the gas-phase protolysis ScBr2I + HI → ScBrI2 + HBr was studied in collision-limit rate theory on CCSD(T)//ωB97X-D3(BJ) (remark: the same calculation in ωB97M-V missed its lab check on rates; no saddle was found, and the real rate may be far lower), where its upper bound on log10(k∞/cm³ molecule⁻¹ s⁻¹) at 100 °C equals -11.2, its upper bound on log10(k∞/cm³ molecule⁻¹ s⁻¹) at 200 °C equals -10.8, its upper bound on log10(k∞/cm³ molecule⁻¹ s⁻¹) at 300 °C equals -10.6 and its upper bound on log10(k∞/cm³ molecule⁻¹ s⁻¹) at 400 °C equals -10.4. Within PBEsol on r²SCAN+rVV10 geometries, a BaTiO3–BaZrO3 perovskite superlattice with (111) orientation (1 and 1 cation planes in turn, stress-free, space group Fm-3m, pseudocubic axes a ≤ b ≤ c) (remark: not checked against measurements) is found to have an average Born effective charge of Ba along the a axis of 2.76 e, a mean Born effective charge Z*bb of Ba of 2.76 e, an average c-axis Born charge of barium of 2.76 e, an average Born effective charge of Zr along the a axis of 6.72 e, a mean Born effective charge Z*bb of Zr of 6.72 e and an average c-axis Born charge of zirconium of 6.72 e. Within harmonic transition-state theory on RPBE//rev-vdW-DF2, the reaction Rh(MeCp)* → Rh(cyclo[C(CH2)CHCHCHCH])* + H* on Rh(111) (remark: an adsorbate's ring lies on the surface, and has nearly left its metal) is found to have a 300 °C reverse rate constant per site at unit coverages, log10(k/s⁻¹) of 8.6. Within r²SCAN ΔSCF, a Zn atom (neighbours O at 1.94, 1.95, 2.01, 2.35 and 2.41 Å; nearest metal Zn at 3.00 Å; 2.47 Å from the defect) at interstitial H (charge +1; as a hydroxyl; nearest metals Zn at 2.4 Å, Zn at 2.5 Å, Zn at 2.5 Å, In at 2.6 Å and Zn at 2.6 Å) in amorphous ternary oxide containing indium and zinc in a mole ratio of 1 to 2 (remark: not checked against measurements; a learned potential made the glass; without the cell's charged background, about 0.2 eV higher per unit of positive charge) is found to have a Zn 2p BE shift vs. mean Zn BE of the defect-free film of 0.08 eV. Within r²SCAN, a vacancy–Si defect pair (Va_O–Si_Y) in cubic Y2O3 (charge +3, on the Y site with 6 O at 2.25 to 2.33 Å) is found to have a q_Bader(O) for one atom 3.3 Å from the defect center of -1.48 e, a q_Bader(O) for one atom 3.4 Å from the defect center of -1.42 e, an O Bader charge averaged over 2 atoms located 3.7 Å from the center of the defect of -1.46 e, a q_Bader(O) for one atom 4.0 Å from the defect center of -1.46 e, a q_Bader(O) for one atom 4.3 Å from the defect center of -1.46 e and a q_Bader(O) for one atom 4.5 Å from the defect center of -1.45 e. Within rev-vdW-DF2, W(CO)6 on NH-terminated θ-TaN(0001), a complete NH layer occupying the next N sites (coverage 1.12 per nm², intact) (remark: not checked against measurements; an idealized termination) is found to have an E_ads (negative for stable adsorption) of -0.36 eV. the reaction NiCp(NO)(g) + 1/2 Si2H6(g) → NiSi(s) + 4/5 CpH(g) + CO(g) + 1/10 H2(g) + NH3(g) was studied in CCSD(T) with measured sublimation enthalpies and rev-vdW-DF2's formation energy of the solid, where its change in enthalpy on reaction, ΔH, at 298 K equals -3.43 eV. Within B3LYP-D4/C-PCM with no outer waters, the triply charged cation [Bi(NH3)3(H2O)5]³⁺ in water (distorted dodecahedral, singlet) is found to have a shortest Bi–NH3 bond length of 2.422 Å, a maximum Bi–NH3 distance of 2.438 Å, a minimum Bi–O(H2O) bond distance of 2.627 Å and a longest Bi–O(H2O) bond of 2.852 Å. Within RPBE on r²SCAN geometries, the recoil ejection of O from the surface of aminated monoclinic HfO2(001), with 3.8 bridging NH2 and 3.8 bridging OH per nm² (kick along the outward normal to the O atom, which has 2 O-Hf bonds to the surface and lies 1.25 Å below the highest atom, 1.06 nm² cell at 0 K) (remark: not checked against measurements) is found to have an unrelaxed removal energy of neutral O (all atoms fixed) of 8.96 eV. Within r²SCAN, Bi impurity in ScAl3 [Pm-3m] (rich limits set by the pure elements or spontaneous vacancies, ignoring other compounds) (remark: this method missed its lab check) is found to have an activation energy for Al-vacancy-mediated diffusion at equilibrium under Al-rich conditions, referenced to the most stable site of 2.20 eV and an equilibrium activation energy Q for diffusion via Al vacancies in the Sc-rich limit, measured from its lowest-energy site of 1.54 eV. N substituting for O near the a-Al2O3/a-InGaZnO4 interface (5.2 Å into the amorphous Al2O3 from interface 2, at a site bonded to 3 Al) was studied in HISS (remark: one site in one model; includes a wider rearrangement of the stack; not converged with the cell's size; the same calculation in HSE06 missed its lab check), where its effective U for charge state +1 equals -0.20 eV and its effective U for charge state 0 equals 0.71 eV. Within PBEsol on r²SCAN+rVV10 geometries, perovskite-phase KTaO3 ((111) film at 0% biaxial strain, space group Pm-3m, pseudocubic axes a ≤ b ≤ c) (remark: not checked against measurements) is found to have an average Born effective charge of O along the a axis of -3.30 e, a mean Born effective charge Z*bb of O of -3.30 e and an average c-axis Born charge of oxygen of -3.30 e. SiMe3Cl adsorbed on bare monoclinic ZrO2(001) (coverage 0.93 per nm², intact) was studied in ωB97M-V//r²SCAN+rVV10 (remark: not checked against measurements; the surface is metastable, as it has a lower form; at best metastable, as a reacted form is lower in r2SCAN+rVV10; a bond of the surface opens), where its E_ads (negative for stable adsorption) equals -1.40 eV. Within HSE06, a bismuth-on-aluminum substitution in corundum (Al2O3) (charge -1, spin 1/2, about C3 symmetry, nucleus: O with 4 Al at 1.88 to 2.00 Å, 2.95 Å from the atom with the most spin, mean of 3 alike) is found to have a p contribution to the site's PAW-sphere spin magnetisation of 0.023 electrons. a single In adatom at an A step (with a square microfacet) of Os(0001) was studied in transition-state theory on RPBE with r²SCAN+rVV10's prefactor (remark: the same calculation in r2SCAN+rVV10 missed its lab check on barriers), where its edge-diffusion jump rate per path along the base of the step at 25 °C equals 750000 s⁻¹, its edge-diffusion jump rate per path along the base of the step at 100 °C equals 1.5e+07 s⁻¹, its edge-diffusion jump rate per path along the base of the step at 250 °C equals 4.9e+08 s⁻¹ and its edge-diffusion jump rate per path along the base of the step at 400 °C equals 3.3e+09 s⁻¹. Within r²SCAN+rVV10, the reaction F* + H* → HF(g) (recombinative desorption) at two neighbouring top atoms (C-F and C-H) on otherwise H-terminated diamond(111) (0.88 nm² cell) (remark: a structure isn't fully relaxed; its k-points omit Γ, so the gap may be too wide) is found to have a highest occupied orbital energy E_HOMO of the reacted slab (vacuum level at zero, any gaseous product desorbed) of -3.99 eV and a lowest unoccupied eigenvalue of the final-state slab (E_vac = 0, any gas-phase product removed) of -1.89 eV. Within r²SCAN, an excess nitrogen atom in a-Al60Ti40 (mean over cells) (remark: not checked against measurements; a learned potential made the glass) is found to have a ΔZPE of the solution energy at the ground-state site, from gas-phase N2 of 0.01 eV, a zero-point vibrational energy correction to the activation energy of permeation, with respect to N2 gas of -0.01 eV and a quantum zero-point correction to the diffusion activation energy of -0.02 eV. Within CCSD(T)//ωB97X-D3(BJ), the gas-phase dissociative ionization e⁻ + OsO3F2 → OsO2F2 + O⁺ + 2 e⁻ (remark: not checked against measurements; a large triples correction) is found to have a thermodynamic threshold (T = 0 K) of 17.13 eV. An O atom (bonded to 3 In and 1 Ga; 3.44 Å from the defect) at an O vacancy (charge +2; the missing O was bonded to 3 In and 1 Ga; nearest metals In at 1.9 Å, In at 2.2 Å, Ga at 2.4 Å, In at 2.6 Å and In at 3.3 Å) in amorphous In-Ga oxide (In:Ga = 3:1) was studied in LAK on r²SCAN geometries (remark: such values missed their lab check; a learned potential made the glass), where its ¹⁷O C_Q equals 2.51 MHz. A N–Al defect pair (N_O–Al_Sn) in rutile SnO2 [P4_2/mnm] (charge +4, C1 symmetry, atom: the defect's N, with 2 O as neighbours) was studied in r²SCAN (remark: the defect has a further local mode, which wasn't calculated), where its single-atom spring constant k_max along the stiffest direction with all other atoms clamped equals 49.5 eV/Å², its second-largest eigenvalue of the single-atom Hessian (all other atoms frozen) equals 46.2 eV/Å² and its smallest eigenvalue of the on-site force-constant matrix with all other atoms held fixed equals 6.47 eV/Å². A Hf atom (bonded to 6 O at 1.99 to 2.21 Å and 1 Cl at 2.64 Å; bonded to the added Cl; 2.3 Å into the amorphous HfO2 from the interface) at an O dangling bond (backed by two Hf) with Cl in place of the O (charge 0; 0.9 Å into the amorphous HfO2 from the interface) in a stack of a-HfO2 on monolayer WSe2 was studied in HSE06 ΔSCF on HSE06+D3(BJ) geometries (remark: atoms' shifts narrowly missed their lab check; one small model of the interface; the frozen core made Hf's shifts 21% too large in test molecules), where its EB(Hf 4f, with defect) − EB(Hf 4f, same atom without defect) equals -0.16 eV. Within r²SCAN on HSE06 geometries, a Ti substitutional on B (Ti_B) in c-BN (charge 0, spin 1/2, about D2d symmetry, nucleus: N with 4 B at 1.54 to 1.57 Å, 3.99 Å from the atom with the most spin, mean of 8 alike) (remark: in a test radical the isotropic part was over 25% off the all-electron value) is found to have a ¹⁴N Fermi contact hyperfine constant of 1.21 MHz and an axial part b of the ¹⁴N hyperfine interaction (A∥ = a_iso + 2b) of 0.15 MHz. Within r²SCAN, Ti substituting for Co at the coincidence interface of Si-terminated CoSi2(111) with Ru(0001) (substituting on the most compressed Co site, one solute atom per 0.86 nm², matched at 7:13 surface cells, rotated by 5.2°, Ru strained by 2% and 2%) (remark: not checked against measurements; an idealized interface, with no sites tried inside the Ru; the solute relaxes over 1 Å off that site) is found to have a segregation energy from its most stable form, off the lattice sites beside an empty Co site, in bulk CoSi2 (negative if bound) of -0.52 eV. A Zn atom (bonded to 4 O; 2.66 Å from the defect) at interstitial H (charge -1; as H on metal; nearest metals In at 1.9 Å, In at 2.0 Å, Zn at 2.7 Å, In at 3.2 Å and In at 3.4 Å) in amorphous In-Zn oxide (In:Zn = 5:1) was studied in r²SCAN (remark: such values missed their lab check; a learned potential made the glass; usually not the lowest form at this charge), where its nuclear quadrupole coupling constant C_Q of ⁶⁷Zn equals -13.3 MHz and its ηQ equals 0.19. An O atom (bonded to 3 Ga; 2.62 Å from the defect) (the lower in coupling of 2 such) at interstitial H (charge -1; as H on metal; nearest metals Ga at 1.6 Å, Ga at 2.6 Å, Ga at 2.7 Å, Ga at 2.8 Å and Zn at 2.9 Å) in amorphous ternary oxide containing gallium and zinc in a mole ratio of 5 to 1 was studied in HSE06 on r²SCAN geometries (remark: such values missed their lab check; a learned potential made the glass; usually not the lowest form at this charge; the sign means little, as η is near 1), where its ¹⁷O C_Q equals 4.07 MHz. Within LDA, a bilayer of GaSe-type Ga2SSe (Se-Ga-Ga-S from the bottom) on PtSe2 sliding from AbC AbbA to AbC BccB stacking (sites lettered from the bottom, anions in capitals, strained to a common lattice) (remark: not checked against measurements; the LDA lacks long-range dispersion) is found to have an interlayer binding energy (in AbC AbbA stacking) of 10.70 meV/Å². Within r²SCAN, an ordered alloy with Al on 1 of 8 Ga sites in GaN [P63mc] (wurtzite structure, neutral Ga7AlN8 cell of symmetry P3m1, in tension along [0001], other stresses relaxed) is found to have a true tensile stress at 13.4% strain of 35.4 GPa, a true tensile stress at 15% strain of 34.6 GPa and a true tensile stress at 17.5% strain of 23.9 GPa. Within LDA on rescaled PBEsol geometries, a kink in the [1-11]-oriented step on the (110) surface of Mo [Im-3m] (unreconstructed, from the vicinal (13 11 -4) and (11 7 -2) surfaces with kinks 9.0 and 7.2 Å apart and terraces 9.2 and 8.6 Å wide, mean of its two sorts of kink) (remark: the same calculation in r2SCAN+rVV10 missed its lab check) is found to have an average thermal kink spacing estimated at 25 °C for non-interacting kinks of 27000 nm. HF-induced Si–C bond scission in Si(OH)3–CH3 (low-k OSG cluster model) in water (1 further explicit water, etchant at 1 mol/L, an alternative to the lowest path found, dissociative path) was studied in r²SCAN-D4/SMD//B3LYP-D4 (remark: this method missed its lab check; rough, as a constrained structure stands in for a saddle), where its Gibbs free energy barrier at 25 °C (largest rise from the reactants or any preceding minimum) equals 165.6 kJ mol⁻¹. Within r²SCAN + T-matrix and Boltzmann transport, interstitial C in zinc-blende InP [F-43m] (neutral, 2 unpaired electrons, 1e20 defects/cm³) (remark: this method missed its lab check; leaves out scattering by the defect's spin or reorientation; rough, as an atom is too loosely held to be harmonic) is found to have a κL reduction at 300 K of 64 % and an excess thermal resistivity at 300 K of 28 m K/kW. Within DD-PBE0 on HSE06 geometries, a Cu substitutional on Mg (Cu_Mg) in periclase (MgO) (charge +1, spin 1, about Oh symmetry, nucleus: Mg with 6 O at 2.07 to 2.21 Å, 4.24 Å from the atom with the most spin, mean of 6 alike) is found to have a magnesium-25 quadrupole coupling constant eQV_zz/h of 4.47 MHz and a spin density integrated over the atom's Voronoi cell of 0.005 electrons. Within r²SCAN, Y on Ru's site in amorphous Ru50Zr50 (mean over sites) (remark: a learned potential made the glass) is found to have a Bader partial charge of yttrium of 1.21 e, a VB(Y) of 15.8 Å³, an on-site magnetic moment of Y of 0 μB and a dNN of Y of 2.67 Å.